Calculated properties

| crystal | space group | case | functional | remark | result | experimental value |
|---|---|---|---|---|---|---|
| tetragonal As1 Ca1 P1 Pd2 | I4mm, no. 107 | - | PBEsol | - | elastic constant C33 177.8 GPa; elastic constant C44 45.43 GPa; Poisson's ratio (Hill average) 0.340; longitudinal speed of sound in a polycrystal 4.914 km/s; transverse speed of sound in a polycrystal 2.417 km/s; elastic Debye temperature 312.1 K | - |
| triclinic Al2 As1 Ga4 P5 | P1, no. 1 | - | r²SCAN | - | longitudinal speed of sound in a polycrystal 6.487 km/s; transverse speed of sound in a polycrystal 3.792 km/s; elastic Debye temperature 455.7 K | - |
| tetragonal Al1 Cr1 Pt2 | P4/mmm, no. 123 | - | PBEsol | - | elastic constant C13 171.7 GPa; elastic constant C33 300.1 GPa; elastic constant C44 118.6 GPa; largest spin moment on one atom 3.106 μB; Poisson's ratio (Hill average) 0.300 | - |
| hexagonal Na1 Se1 | P63/mmc, no. 194 | As replacing Se, substituted fraction x = 1/16 | r2SCAN+D4 | - | net spin moment of the cell 1 μB; largest spin moment on one atom 0.318 μB | - |
| orthorhombic Ag1 Ga4 Ir3 Sr2 | C222, no. 21 | Hg replacing Ga (site 3 of 3), substituted fraction x = 1/12 | r²SCAN | - | density of states within about 0.4 eV of the Fermi level 0.433 states/eV per atom | - |
| K3InBr4 | I4/mmm | neutral Br vacancy (next to 1 In and 5 K), 32-atom cell, from the pure elements | MACE-MPA-0 (machine-learned potential) | - | defect formation energy 3.0 eV | - |
| monoclinic Cs3 F6 Ir1 | C2/m, no. 12 | (0 1 0) slab, 6.4 Å thick film | PBEsol | - | electron affinity 1.3 eV | - |
| tetragonal Mo3 Nb2 Ta1 | P4/mmm, no. 123 | (1 0 1) slab, 6.1 Å thick film | SevenNet-0 (machine-learned potential) | - | surface energy 2.9 J/m² | - |
| Cd3Zn5S4Se4 | P3m1 | neutral Zn interstitial, 48-atom cell, from the pure elements | HSE06 | doubtful: it includes the strain energy of another functional's geometry | defect formation energy 2.2 eV | - |
| 1T-PtS2 | P-3m1, no. 164 | Bi replacing Pt, substituted fraction x = 1/9 | vdW-DF-cx | doubtful: it relaxed to a cell whose proportions differ from the given one's by over 8% | net spin moment of the cell 0.001 μB; largest spin moment on one atom 0.000 μB | - |
| tetragonal Ru1 Sc4 Zn1 | P4/mmm, no. 123 | - | PBEsol | - | volume 20 Å³ per atom | - |
| orthorhombic Mg2 Ni1 Y1 | Cmcm, no. 63 | (0 0 1) slab, 12.3 Å thick film | r2SCAN+rVV10 | - | work function 3.3 eV | - |
| tetragonal F1 Pr1 S1 | P4/nmm, no. 129 | - | HSE06 | - | calculated band gap 2.0 eV | optical gap = 2.6 eV (tetragonal, PbFCl type, diffuse reflectance) |
| orthorhombic Ag2 Ra1 Se4 Si1 | I222, no. 23 | (0 0 1) slab, 12.5 Å thick film | PBEsol | - | ionization potential 4.7 eV | - |
| rhombohedral Ca1 Se2 Y1 | R-3m, no. 166 | Cl replacing Se, substituted fraction x = 1/14 | r²SCAN | - | density of states within about 0.4 eV of the Fermi level 0.371 states/eV per atom | - |
| tetragonal B2 In2 P1 Sb3 | P-4m2, no. 115 | - | MS2 | - | calculated band gap 0.0 eV | - |